Task: estimate the DSH result for a neutral P interstitial in K3NaP2O6F2 (P-3m1) (42-atom cell).
Answer: theoretical energy separation between the highest filled and lowest empty states 4.681 eV, net spin magnetic moment per cell 1 μB and largest local spin magnetic moment μ_spin 0.118 μB

Q: What does HSE06 give for a thin film exposing the (100) face of Pt₈Al (~8 Å thick ({110} of the parent cubic lattice))?
A: The work function is 5.2 eV.

Task: estimate the HSE06 result for a (11-20) film of NaTiS2 (about 10 Å thick, with K for the outermost Na).
Answer: density of states within about 0.2 eV of the Fermi energy 0.232 states/eV per atom

Q: What does rev-vdW-DF2 give for Ni replacing Pd in orthorhombic Mg₅PdZn₂ (Fmmm) (1 out of 4) (remark: doubtful: it includes the strain energy of another functional's geometry)?
A: The substitution energy E_sub is 1.4 eV.

Q: What does r2SCAN give for tetragonal Mn₂CoRh₅Al₈ (I4/mmm)?
A: The density of states within about 0.4 eV of the Fermi energy is 0.325 states/eV per atom, the spin polarisation of the electronic states near the Fermi level is 17.43 % and the largest local spin magnetic moment μ_spin is 2.693 μB.

Q: What does MACE-MPA-0 (machine-learned potential) give for neutral antisite La on the Rh sublattice in tetragonal LaRhSiN (P4/nmm) (vs. pure elements, 32 atoms/cell)?
A: The defect formation energy is 4.7 eV.

Q: What does r2SCAN give for P replacing vanadium in tetragonal NdVO₄ (I4₁/amd) (1 out of 6)?
A: The spin polarisation of the electronic states near the Fermi level is 100 %, the net spin magnetic moment per cell is 18 μB and the largest local spin magnetic moment μ_spin is 2.673 μB.

Task: estimate the WC result for a neutral Al vacancy defect (next to 3 As and 1 P) in orthorhombic GaAl₃PAs₃ (Amm2) (64-atom host supercell).
Answer: theoretical widest gap in the density of states around EF 1.013 eV and theoretical energy separation between the highest filled and lowest empty states 0.000 eV

Task: estimate the HSE06 result for tetragonal Ti₂MnPt₂CuAl₂ (P-4m2).
Answer: density of states within about 0.4 eV of the Fermi energy 0.152 states/eV per atom

Task: estimate the r2SCAN result for trigonal Cs₂BiF₆ (P-3m1).
Answer: E_f -2.6 eV/atom

Q: What does PBEsol give for trigonal Al₂GaB₃N₆ (P31m)?
A: The reciprocal of the direction-averaged inverse hole effective mass is 0.839 m_0, the Hill-averaged shear modulus GH is 142.0 GPa, the E_Hill is 358.3 GPa, the largest normal-mode wavenumber at the simulation cell's Brillouin-zone center is 1030 cm^-1, the alloy formation enthalpy from the P3m1 parent compounds AlBN₂ and GaBN₂ is -1.647 meV atom⁻¹ and the Poisson's ratio (Hill) is 0.262.

Q: What does PBEsol give for trigonal KAgZrF₆ (P312)?
A: The average high-frequency dielectric constant is 2.160 and the static refractive index n(0) averaged over directions is 1.470.